When tricarbonyl(trimethylenemethane)ruthenium adsorbed on a full inhibitor layer of ethanol (bound by EtOH + OH* → C2H5O* + H2O; 5.6 per nm²) on Cu₂O(100) surface bearing 5.6 bridging OH groups per nm², representing the native oxide of copper (1.43 nm² of surface per supercell) is calculated with rev-vdW-DF2//r²SCAN+rVV10 (remark: not checked against measurements), the molecular adsorption energy (negative if bound) is -0.34 eV.
When TaCl5 adsorbed on a full inhibitor layer of aniline (bound by aniline → C6H6N* + ½ H2; 2.6 per nm²), less one molecule per cell, on bare Mo(110) (1.54 nm² cell) is calculated with optB88-vdW//r²SCAN+rVV10 (remark: not checked against measurements), the molecular adsorption energy (negative if bound) is -3.42 eV.
We ran r²SCAN+rVV10 on MoO2Cl2 adsorbed on a full inhibitor layer of isopropanol (bound by iPrOH + OH* → C3H7O* + H2O; 3.6 per nm²) on amorphous Al₂O₃ with 7.2 OH/nm² (1.11 nm² of surface per supercell) (remark: not checked against measurements; one patch of a glass that a learned potential made; the slab has a lower form) and found that its molecular adsorption energy (negative if bound) is -0.57 eV.
When MoO2Cl2 adsorbed on a full inhibitor layer of acetylacetone (enol) (bound by Hacac + OH* → C5H7O2* + H2O; 0.7 per nm²) on methylated amorphous SiO2 (a model of SiOCH), with 2.8 Si-CH3 and 1.4 OH per nm² (1.45 nm² cell) is calculated with optB88-vdW//r²SCAN+rVV10 (remark: not checked against measurements; one patch of a glass that a learned potential made; the slab may have a lower form), the molecular adsorption energy (negative if bound) is -0.61 eV.
When TaCl5 adsorbed on a full inhibitor layer of aniline (bound by aniline → C6H6N* + ½ H2; 5.4 per nm²), less one molecule per cell, on bare Cu(111) slab (1.48 nm² of surface per supercell) is calculated with rev-vdW-DF2//r²SCAN+rVV10 (remark: not checked against measurements), the molecular adsorption energy (negative if bound) is -0.43 eV.
When bis(ethylcyclopentadienyl)ruthenium adsorbed on a full inhibitor layer of bis(dimethylamino)dimethylsilane (bound by SiMe2(NMe2)2 → SiC6H17N2* + ½ H2; 1.9 per nm²) on bare Ru(0001) (1.57 nm² cell) is calculated with optB88-vdW//r²SCAN+rVV10 (remark: not checked against measurements), the molecular adsorption energy (negative if bound) is -0.90 eV.
When MoCl5 adsorbed on a full inhibitor layer of butylphosphonic acid (bound by BuPO3H2 → PC4H10O3* + ½ H2; 5.4 per nm²) on bare W(110) slab (1.48 nm² of surface per supercell) is calculated with optB88-vdW//r²SCAN+rVV10 (remark: not checked against measurements; the adsorbed precursor is ionized, so this holds only at about one per cell), the molecular adsorption energy (negative if bound) is -1.96 eV.
We ran rev-vdW-DF2//r²SCAN+rVV10 on MoO2Cl2 adsorbed on a full inhibitor layer of 2,2,6,6-tetramethyl-3,5-heptanedione (enol) (bound by Hthd + NH2* → C11H19O2* + NH3; 1.7 per nm²), less one molecule per cell, on amorphous Si₃N₄ with 4.3 NH₂ and 4.3 NH per 100 Å² of surface (1.16 nm² of surface per supercell) (remark: not checked against measurements; one patch of a glass that a learned potential made; the reference layer relaxed to a lower form; the slab has a lower form) and found that its molecular adsorption energy (negative if bound) is -0.92 eV.
We ran optB88-vdW//r²SCAN+rVV10 on (dimethylamino)trimethylsilane adsorbed on a-HfO₂ surface covered with fluorine at 6.7 atoms/nm² (1.19 nm² of surface per supercell) (remark: not checked against measurements; one patch of a glass that a learned potential made; the slab has a lower form) and found that its molecular adsorption energy (negative if bound) is -1.57 eV.
We ran rev-vdW-DF2//r²SCAN+rVV10 on MoO2Cl2 adsorbed on a full inhibitor layer of benzotriazole (bound by benzotriazole → C6H4N3* + ½ H2; 5.0 per nm²), less one molecule per cell, on clean TiN(100) surface (1.78 nm² of surface per supercell) (remark: not checked against measurements; it binds more strongly between the inhibitors; its electronic state is in doubt) and found that its molecular adsorption energy (negative if bound) is -0.37 eV.
When ethanol adsorbed on amorphous WO3 with 4.1 OH per nm² (a model of tungsten's native oxide) (1.46 nm² cell) is calculated with optB88-vdW//r²SCAN+rVV10 (remark: not checked against measurements; one patch of a glass that a learned potential made), the molecular adsorption energy (negative if bound) is -1.01 eV.
When dichlorobis(cyclopentadienyl)hafnium adsorbed on AlN(0001) with 0.75 ML NH₂ + 0.25 ML NH₃ on the surface Al atoms (1.00 nm² of surface per supercell) is calculated with r²SCAN+rVV10 (remark: not checked against measurements; the polar slab has an unscreened field), the molecular adsorption energy (negative if bound) is -0.75 eV.
When tricarbonyl(trimethylenemethane)ruthenium adsorbed on a full inhibitor layer of (dimethylamino)trimethylsilane (bound by SiMe3(NMe2) → SiC5H14N* + ½ H2; 2.0 per nm²), less one molecule per cell, on bare Co(0001) slab (1.47 nm² of surface per supercell) is calculated with r²SCAN+rVV10 (remark: not checked against measurements), the molecular adsorption energy (negative if bound) is -3.13 eV.